## amorphous InGaZnO4, O atom (bonded to 3 In and 1 Ga; 2.92 Å from the defect) at an O vacancy (charge 0; the missing O was bonded to 3 In and 1 Ga; nearest metals Ga at 1.8 Å, In at 2.0 Å, In at 2.3 Å, In at 2.6 Å and Ga at 3.6 Å)
LAK on r2SCAN geometries results
remark: such values missed their lab check; a learned potential made the glass; it may ionize in a larger cell
C_Q (e²qQ/h) of ¹⁷O: -2.82 MHz

## amorphous HfO2 with 6.7 OH per nm², tetrakis(ethylmethylamido)hafnium adsorbed on a full inhibitor layer of acetylacetone (enol) (bound by Hacac + OH* → C5H7O2* + H2O; 3.3 per nm²), 1.19 nm² cell
rev-vdW-DF2//r2SCAN+rVV10 results
remark: not checked against measurements; crowded by its periodic images; one patch of a glass that a learned potential made
energy of molecular adsorption, with negative values meaning bound: -0.69 eV

## HfCl₂(NSi₂H₆)⁻ + Cl dissociation channel of isolated HfCl₃(NSi₂H₆)⁻
ωB97M-V//ωB97X-D3(BJ) results
remark: not checked against measurements
energy of dissociation at 0 K: 4.94 eV

## CHNH₂* → NH₂* + CH* on Si-terminated CoSi₂(111)
r2SCAN+rVV10//rev-vdW-DF2 results
remark: the same calculation in rev-vdW-DF2 missed its lab check
activation energy from the adsorbed reactant: 0.87 eV

## O/Ru(0001) adsorption system (θ_O = 1/4 ML)
r2SCAN+rVV10 results
remark: the slab's magnetism may be an artefact; the added element's arrangement is assumed
mean d-band energy of surface-layer Ru relative to the Fermi energy: -1.76 eV

## AlN(0001), with NH2 on three in four of the top Al atoms and NH3 on the rest, after adsorbing 6.0 HF per nm², 1.00 nm² cell
r2SCAN+rVV10 results
remark: from a provisional projection; the polar slab has an unscreened field
mean F-Al ICOHP for added F bonded to 1 Al: -7.14 eV
ICOBI_avg (F–Al) for added F with 1 F–Al bonds: 0.54

## Al substituting for Sc at the coincidence interface of Al3Sc(111) with N-terminated TiN(111), one antisite atom per 0.87 nm², matched at 1:4 surface cells, rotated by 0°, TiN strained by -3.4% and -3.4%
RPBE results
remark: the same calculation in r2SCAN missed its lab check; an idealized interface, with no sites tried inside the TiN; the conductor would break within itself first
antisite-induced change in W_sep per atom, Rice–Wang thermodynamic model, antisite on the TiN fracture surface (negative if embrittling): -0.93 eV

## amorphous Ga-Zn-O with Ga:Zn = 5:1, O atom (bonded to 3 Ga; to 2 Ga without the defect; 3.97 Å from the defect) at interstitial H (charge +1; as a hydroxyl; nearest metals Ga at 2.4 Å, Ga at 2.6 Å, Ga at 2.6 Å, Ga at 2.8 Å and Ga at 3.4 Å)
HSE06 on r2SCAN geometries results
remark: such values missed their lab check; a learned potential made the glass; includes a lasting rearrangement of the glass
C_Q (e²qQ/h) of ¹⁷O: 6.67 MHz

## diamond cubic Si, interstitial Nb atom, charge +2, spin 3/2, about Td symmetry, nucleus: Nb with 10 Si at 2.49 to 2.79 Å, part of the defect and with the most spin
HSE06 hybrid DFT results
remark: transition-metal guests' couplings missed their lab check; sensitive to the k-mesh; the orbital term is left out, and may be large
anisotropic hyperfine constant b of ⁹³Nb (A∥ = a + 2b): 0.00 MHz

## gas-phase negative ion formation via e⁻ + IrCl₃Br → IrCl₂Br + Cl⁻
CCSD(T)//ωB97X-D3(BJ) results
remark: not checked against measurements; a ground state's spin is unsure
thermodynamic threshold (T = 0 K): -1.42 eV

## layered hexagonal GaN alloyed with Ca and Zr (25% and 25% of the cation sublattice, respectively), flat layers imposed, stress-free, one quasi-random Ga24Ca12Zr12N48 cell
HSE06 on r2SCAN+rVV10 geometries results
remark: not checked against measurements
valence-band-edge shift from the wurtzite phase, referenced to the anions: 0.20 eV
lowest unoccupied level relative to that of the wurtzite phase, aligned at the anions: -0.18 eV

## amorphous Ga-Zn oxide (Ga:Zn = 1:2), O atom (bonded to 1 Ga and 3 Zn; 3.85 Å from the defect) at interstitial H (charge -1; as H on metal; nearest metals Zn at 1.7 Å, Zn at 1.7 Å, Zn at 2.6 Å, Ga at 2.6 Å and Zn at 3.4 Å)
HSE06 on r2SCAN geometries results
remark: such values missed their lab check; a learned potential made the glass; usually not the lowest form at this charge; the sign means little, as η is near 1
C_Q (e²qQ/h) of ¹⁷O: -3.82 MHz

## gas-phase reaction SiF3(O2CH) → SiF3 + O2CH
PBE0-D3(BJ) results
remark: not checked against measurements
ΔH_diss(298 K) of the bond: 491.2 kJ mol⁻¹
ΔS(298 K, 1 bar) for the reaction: 174 J/(mol K)

## zincblende AlP, Mg dopant on an Al site, with the pure elements as reservoirs
r2SCAN with HSE06 band edges results
remark: not checked against measurements
defect formation enthalpy with the Fermi energy at midgap: 0.89 eV
most stable charge state with the Fermi level at midgap: -1 e

## OH-terminated α-cristobalite SiO₂(101) with 4.9 single Si-OH groups per nm², band of the antisymmetric Si-O stretch of O bonded to two Si (one mode per cell) at the reacting site after the step O-H* + SiMe3Cl → O-SiMe2Cl* + CH4, 1.6 nm² cell
rev-vdW-DF2 results
remark: such values missed their lab check in r2SCAN+rVV10; the product may have lower forms
harmonic frequency: 1075 1/cm

## gas-phase Fe(C₂H₄)(CO)₄ fragmentation yielding Fe(C₂H₄)(CO)₃ and CO
B2GP-PLYP-D3(BJ)//ωB97X-D3(BJ) results
remark: not checked against measurements; the double hybrid and the other functionals disagree; a ground state's spin is unsure; spin-contaminated
bond dissociation energy at 0 K: 3.40 eV

## EtCOOH adsorbed on bare Rh(111), coverage 1.01 per nm², intact
rev-vdW-DF2 results
shortest O-Rh bond length between adsorbate and surface: 2.12 Å

## CH₃NCH* → CH₃N* + CH* on hex. MoSi₂(101̄1) (Si-term.)
rev-vdW-DF2 results
remark: the barrier may be too low, as DFT didn't follow the whole path
d(C–N) at the transition state for the bond being cleaved: 2.38 Å
transition-state imaginary-mode wavenumber with immobile slab atoms, sign dropped: 223 1/cm
q_ads(TS), net Bader charge: -2.04 e
ZPE correction to the forward barrier: -0.09 eV

## cubic RuAl (No. 221), freestanding 1.05-nm-thick (110)-oriented thin film, 5 atomic layers, with 7.9 Cl atoms/nm² adsorbed in an ordered layer on the top face
r2SCAN meta-GGA results
remark: magnetic here, unlike the bulk, perhaps spuriously
separation of atomic planes 1 and 2 from the top after relaxation: 2.036 Å
separation of atomic planes 2 and 3 from the top after relaxation: 2.117 Å
separation of atomic planes 3 and 4 from the top after relaxation: 2.099 Å

## a-InGaZnO (In:Ga:Zn = 3:1:2), O atom (bonded to 3 In and 1 Zn; 2.59 Å from the defect) at an O vacancy (charge 0; the missing O was bonded to 3 In; nearest metals In at 1.3 Å, In at 1.9 Å, In at 2.6 Å, In at 3.6 Å and Zn at 3.8 Å)
r2SCAN meta-GGA results
remark: such values missed their lab check; a learned potential made the glass
C_Q (e²qQ/h) of ¹⁷O: -2.45 MHz
electric-field-gradient (EFG) asymmetry η: 0.72

## the gas-phase dissociative electron attachment e⁻ + Mo(O)MeCl → MoMeCl⁻ + O
ωB97M-V//ωB97X-D3(BJ) results
remark: not checked against measurements
thermodynamic threshold (T = 0 K): 5.07 eV

## monoclinic Al₈Mo₃ (No. 12), 0.2 at.% excess Mo, cell with β = 101°
PBEsol + dilute-defect thermodynamics results
remark: the same calculation in r2SCAN missed its lab check on diffusion in compounds
effective activation energy for Al vacancy-mediated diffusion along the a axis at 300 °C (formation + migration): 2.67 eV
effective activation energy for Al interstitial-mediated diffusion along the a axis at 300 °C (formation + migration): 5.54 eV

## bare Au(111) substrate, ordered monolayer of the phosphonic acid C8H19O3P (R-PO(OH)2 → RPO3* + H2, R = octyl), 4.58 molecules per nm², 1 per cell
rev-vdW-DF2 results
remark: without the herringbone reconstruction
count of tail torsion angles in the gauche state: 0 per cell
average number of molecule–surface bonds: 3 per molecule
mean O_ads–Au_surf bond length: 2.13 Å

## an O vacancy in a stack of monoclinic HfO2(010) between W(110) electrodes with 5.6 more O per nm², 9.0 Å from the electrode's outer plane at interface 1, in the monoclinic HfO2, at a site bonded to 3 Hf, 9.4×10¹³ per cm²
r2SCAN meta-GGA results
remark: one site in one model; not checked against measurements
ΔEf at the gate-electrode Fermi level, O₂ molecules as reference: 6.85 eV
energy cost of moving oxygen from this site to an interstitial site deep in the electrode (negative when favourable): 7.02 eV
O transfer energy from this site to the nearer interface (negative = favourable): 2.79 eV

## amorphous In-Ga-Zn oxide (In:Ga:Zn = 1:3:2), O atom (bonded to 1 In, 1 Ga and 2 Zn; 2.92 Å from the defect) at interstitial H (charge -1; as H on metal; nearest metals Zn at 1.7 Å, In at 1.8 Å, Ga at 2.8 Å, In at 3.2 Å and Zn at 3.2 Å)
HSE06 on r2SCAN geometries results
remark: such values missed their lab check; a learned potential made the glass; the structure isn't a minimum in HSE06; usually not the lowest form at this charge
C_Q (e²qQ/h) of ¹⁷O: -3.68 MHz

## SrAg5 (P6/mmm)
RPBE results
remark: not checked against measurements
a-axis Drude plasma energy squared: 27.3 eV²
squared Drude plasma frequency (ħω_p)² along c: 61.1 eV²

## P21/c ZrO₂ co-doped with 3.12% Al and 3.12% Sc on the cation sublattice, charge-compensated by vacancies on 1.56% of O sites, stress-free, one quasi-random Zr30AlScO63 cell
HSE06 hybrid DFT results
remark: not checked against measurements
calculated band gap (counting any defect levels): 5.21 eV

## subsurface interstitial O under the Si-terminated NbSi2(10-12) surface, 1.0 O atoms/nm², most stable site up to 2.15 Å deep
r2SCAN+rVV10 on rescaled rev-vdW-DF2 geometries results
remark: the same calculation in rev-vdW-DF2 missed its lab check on pure metals
O absorption energy relative to H₂O(g) − H₂(g) (negative if exothermic): 0.61 eV
E − E(O on surface): 2.21 eV

## adsorbate-free Ir(111), surface Ir atom (bonded to 9 Ir, and to Cl and Ta of the adsorbate; 0.1 Å above the adsorbate-free surface's top heavy atom; one of 2 alike) beside the adsorbed product of the step TaCl5 → TaCl4* + Cl*, coverage 0.98 per nm²
r2SCAN ΔSCF on r2SCAN+rVV10 geometries results
remark: its lab check passed, but had no case like this; the product may have lower forms
Ir 4f7/2 XPS peak position on a Fermi-referenced binding-energy scale calibrated with one measured line: 60.50 eV
Ir 4f7/2 core-level shift with respect to the substrate line: -0.31 eV
Ir 4f7/2 XPS shift due to initial-state effects, measured from the substrate's own peak: -0.34 eV
final-state contribution to the Ir 4f7/2 core-level shift relative to the substrate peak: 0.03 eV

## interstitial oxygen in amorphous indium gallium zinc oxide (In:Ga:Zn = 3:2:1), at a site where it rests at charge 0 as a peroxide ion, with O bonded to In at 2.14 Å, In at 2.14 Å, and O bonded to Zn at 1.96 Å, In at 2.24 Å, Zn at 2.30 Å
HSE06 (relaxed in HSE06) results
remark: a learned potential made the glass; not checked against measurements, and a related check on crystals missed; one site in one model
effective U parameter (correlation energy): -0.14 eV

## the reaction SiH* → H* + Si* on Si-terminated C49-TiSi2(021) (axes a < c < b)
harmonic transition-state theory on optB88-vdW//rev-vdW-DF2 results
remark: the same calculation in rev-vdW-DF2 missed its lab check on barriers
decadic logarithm of the forward rate coefficient in s⁻¹ at 200 °C: 9.2
decadic logarithm of the forward rate coefficient in s⁻¹ at 300 °C: 9.8
decadic logarithm of the forward rate coefficient in s⁻¹ at 400 °C: 10.2
log10 of the site-normalized backward rate constant in s⁻¹ at unit coverages, 300 °C: 9.0

## bulk solid HfF₄ (C2/c), etch reaction HfF4(s) + 2 CO(g) → HfF4(CO)2(g)
HSE06-D3(BJ)//r2SCAN+rVV10 results
remark: only r2SCAN+rVV10 has a lab check's verdict
net reaction energy per atom removed: 1.83 eV